Computed values

AlIrRuTa (No. 47)
functional: vdW-DF-cx
remark: without LO-TO splitting
highest optical phonon frequency at Γ: 327 cm-1

Al₄As₂BiN (No. 82)
functional: LDA
remark: without LO-TO splitting
highest optical phonon frequency at Γ: 555 cm-1

C₂H₃AgClN (No. 11)
functional: r2SCAN+D3(BJ)
remark: without LO-TO splitting
highest optical phonon frequency at Γ: 3118 cm-1

MgCd2Zn2S5 (R3m)
functional: r2SCAN
remark: without LO-TO splitting
highest optical phonon frequency at Γ: 390 cm-1

TiAl2 (P6222)
functional: r2SCAN
remark: without LO-TO splitting
highest optical phonon frequency at Γ: 351 cm-1

CuGaMg₂Se₄ (No. 121), +2.4% uniaxial strain along [110]
functional: PBEsol
remark: without LO-TO splitting
highest optical phonon frequency at Γ: 295 cm-1

AlLiScZn (No. 216)
functional: r2SCAN
remark: without LO-TO splitting
highest optical phonon frequency at Γ: 410 cm-1

Cd₃SSe₃TeZn₂ (No. 8), +2% uniaxial strain along [010], other dimensions held
functional: HSE06
remark: without LO-TO splitting
highest optical phonon frequency at Γ: 289 cm-1